Computed values

Ti3VS8 in R-3m; r2SCAN+rVV10; exfoliation energy: 19.2 meV/Å²; energy per atom required to isolate a layer from the bulk: 63 meV per atom; exfoliation energy relative to a lower-energy bulk stacking: 22.1 meV/Å²; single-layer electronic density of states at the Fermi energy: 0.29 per eV per atom; work function of the layer: 6.05 eV
Ni2PtS6 in C2/m; r2SCAN+rVV10; exfoliation energy: 20.5 meV/Å²; energy per atom required to isolate a layer from the bulk: 68 meV per atom; exfoliation energy relative to a lower-energy bulk stacking: 21.3 meV/Å²
InSnF3 in Cmcm; r2SCAN+rVV10; exfoliation energy: 18.6 meV/Å²; energy per atom required to isolate a layer from the bulk: 49 meV per atom; ionization potential of the 2D sheet: 5.46 eV; 1L electron affinity: 2.25 eV
Sr7CaN3 in P3m1; r2SCAN+rVV10; exfoliation energy: 64.3 meV/Å²; energy per atom required to isolate a layer from the bulk: 301 meV per atom; exfoliation energy relative to a lower-energy bulk stacking: 66.1 meV/Å²; single-layer electronic density of states at the Fermi energy: 0.46 per eV per atom; work function of the layer: 3.38 eV
EuMn2O8 in P-3m1; r2SCAN+rVV10; exfoliation energy: 28.2 meV/Å²; energy per atom required to isolate a layer from the bulk: 81 meV per atom; single-layer electronic density of states at the Fermi energy: 0.37 per eV per atom; work function of the layer: 6.74 eV
PbTiO3 in C2/m; r2SCAN+rVV10; exfoliation energy: 39.9 meV/Å²; energy per atom required to isolate a layer from the bulk: 106 meV per atom; exfoliation energy without layer relaxation: 50.7 meV/Å²
SiP in C2/m; r2SCAN+rVV10; exfoliation energy: 16.2 meV/Å²; energy per atom required to isolate a layer from the bulk: 49 meV per atom; ionization potential of the 2D sheet: 6.06 eV; 1L electron affinity: 3.91 eV
Ba2Ir2GeSi in P4mm; r2SCAN+rVV10; exfoliation energy: 39.1 meV/Å²; energy per atom required to isolate a layer from the bulk: 112 meV per atom; single-layer electronic density of states at the Fermi energy: 0.66 per eV per atom; electrostatic potential step across the monolayer: 0.03 eV; M_tot (monolayer): 1.02 μB per formula unit
Ti2IrTe6 in C2/m; r2SCAN+rVV10; exfoliation energy: 21.0 meV/Å²; energy per atom required to isolate a layer from the bulk: 83 meV per atom; exfoliation energy relative to a lower-energy bulk stacking: 21.4 meV/Å²; single-layer electronic density of states at the Fermi energy: 0.26 per eV per atom; work function of the layer: 4.79 eV
NiC6N2H4Br2 in Pmc2_1; r2SCAN+rVV10; exfoliation energy: 20.2 meV/Å²; energy per atom required to isolate a layer from the bulk: 39 meV per atom; ionization potential of the 2D sheet: 4.83 eV; 1L electron affinity: 3.53 eV
GaS in P6_3/mmc; r2SCAN+rVV10; exfoliation energy: 15.2 meV/Å²; energy per atom required to isolate a layer from the bulk: 42 meV per atom; ionization potential of the 2D sheet: 6.49 eV; 1L electron affinity: 3.69 eV
MnGe2Br6 in C2/m; r2SCAN+U+rVV10; exfoliation energy: 12.4 meV/Å²; energy per atom required to isolate a layer from the bulk: 56 meV per atom; ionization potential of the 2D sheet: 6.56 eV; 1L electron affinity: 3.64 eV